{"formula": "CH2CHC/Ru(10-15)", "xc": "optB88-vdW//rev-vdW-DF2", "remark": "the same calculation in rev-vdW-DF2 missed its lab check", "formation energy ΔEf with respect to gaseous CH4 and H2 [eV]": 1.85}